Compound; Space group; Method; Remark; Energy relative to the composition-weighted average of LaAgO and YAgO in their P4/nmm forms [meV/atom]
LaYAg2O2; Imma; r2SCAN-L; doubtful: it includes the strain energy of another functional's geometry; 6.166